r2SCAN run on Hf3NbCN3 (Pm-3m) finished: bulk modulus B = 288 GPa
PET-OMAD-S (machine-learned potential) run on Sc2AlN3 (Immm) finished: bulk modulus B = 215 GPa
PBEsol run on CoPbF6 (R-3) finished: bulk modulus B = 9 GPa
PET-OMat-S (machine-learned potential) run on MgCd2Hg2Se5 (R3m) finished: bulk modulus B = 43 GPa
MACE-MPA-0 (machine-learned potential) run on Ca2MgTe3 (Cc) finished: bulk modulus B = 30 GPa
LDA run on Ca2CdI2Br4 (C2/m) finished: bulk modulus B = 18 GPa
PET-OMat-S+D3(BJ) (machine-learned potential) run on AgSi2P3 (Imm2) finished: bulk modulus B = 91 GPa
PET-OMat-S (machine-learned potential) run on TaNbRu3 (Cmcm) finished: bulk modulus B = 221 GPa
PET-OMAD-S (machine-learned potential) run on Na2CaHfTe4 (P2/m) finished: bulk modulus B = 29 GPa
PET-MAD-S 1.6+D3(BJ) (machine-learned potential) run on LiTaRuPb (F-43m) finished: bulk modulus B = 186 GPa
PBEsol run on Cs2HfCl4Br2 (I4/mmm) finished: bulk modulus B = 11 GPa
SevenNet-0 (machine-learned potential) run on W6AlSi (Pm-3) finished: bulk modulus B = 304 GPa
HSE06 run on MoFeCoSi (F-43m) finished: bulk modulus B = 218 GPa
PBEsol run on GeSi3C6 (Cm) finished: bulk modulus B = 210 GPa
PBEsol run on In3GaAlAs5 (Imm2) finished: bulk modulus B = 61 GPa
PBEsol run on ZrV5 (Cmmm) finished: bulk modulus B = 160 GPa
PET-OMat-S (machine-learned potential) run on V5Al (Cmmm) finished: bulk modulus B = 162 GPa
MACE-MPA-0 (machine-learned potential) run on Ti3Nb2Zn (Cmmm) (remark: doubtful: it relaxed to a cell whose proportions differ from the given one's by over 8%) finished: bulk modulus B = 106 GPa
AM05 run on MgHfNi2 (Fm-3m) finished: bulk modulus B = 137 GPa
HSE06 run on MoNi5 (P-62m) finished: bulk modulus B = 241 GPa
PBEsol run on SrMgPt2Al (I-4m2) finished: bulk modulus B = 92 GPa
PET-MAD-S 1.6 (machine-learned potential) run on Hf4AuZnN2 (P-6m2) finished: bulk modulus B = 148 GPa
PBEsol run on Ta3Ti3N4 (P4mm) finished: bulk modulus B = 268 GPa
PBEsol run on Pd9Al2Cd (P-3m1) finished: bulk modulus B = 183 GPa